DFT results

Task: estimate the r²SCAN ΔSCF on r²SCAN+rVV10 geometries result for a surface Al atom (bonded to F and 4 O, and to O of the adsorbate; 1.7 Å below the adsorbate-free surface's top heavy atom) beside intact adsorbed EtOH on a-Al$_2$O$_3$ with F coverage of 7.2 nm⁻² (coverage 0.90 per nm²) (remark: its lab check passed, but had no case like this; one small patch, and a learned potential made the glass; the surface is metastable, as it has a lower form; its calibration, in a metal, may not carry over).
Answer: Al 2p3/2 core ionization energy (relative to the vacuum level of the surface with no adsorbate, calibrated using one experimental peak) 81.89 eV